First-principles data

compound; symmetry; method; remark; energy of mixing from InN and InP in the P63mc structure [meV/atom]
In4PN3; P63mc; SCAN; doubtful: it includes the strain energy of another functional's geometry; 91.46